First-principles data

Re2Mo2S5Se3 in Pm / r²SCAN+rVV10 (remark: doubtful: it includes the strain energy of another functional's geometry) / energy of mixing from Mo4S5Se3 and Re4S5Se3 in the Pm structure 42.92 meV/atom